## CuGaAl (F4̄3m, No. 216), (1 1 0) face, 6.1 Å thick film
PBEsol results
surface energy: 1.26 J/m²

## Al, (101̄0)-oriented film, around 7 angstroms thick, outermost aluminum swapped out for silver
PBE results
remark: doubtful
density of states within about 0.2 eV of the Fermi level: 0.408 states/eV per atom

## AgIn (P6̄m2, No. 187)
LDA (VWN) results
density of states within about 0.4 eV of the Fermi level: 0.324 states/eV per atom

## InGaSe₂ (R3m, No. 160), 2D slab, 3-layer
PBE+D3(BJ) results
remark: doubtful
electron affinity: 4.33 eV

## spinel MgAl₂S₄, neutral Al-on-Mg antisite (Al_Mg), 28-atom cell, chemical potentials of the pure elements
PET-OMat-S (machine-learned potential) results
defect formation energy: 1.49 eV

## ScAu₃ (P6₃/mmc, No. 194), (0001) face, 12.0 Å thick film
PBEsol results
remark: doubtful: it includes the strain energy of another functional's geometry
surface energy: 1.31 J/m²

## MnZnS2 (P4/mmm), (110) surface, 4.9 Å film
LDA results
surface energy: 0.50 J/m²

## CuPt (P4/mmm, No. 123), (1 1 0) face, 7.8 Å thick film
LDA results
remark: doubtful: it includes the strain energy of another functional's geometry
surface energy: 2.24 J/m²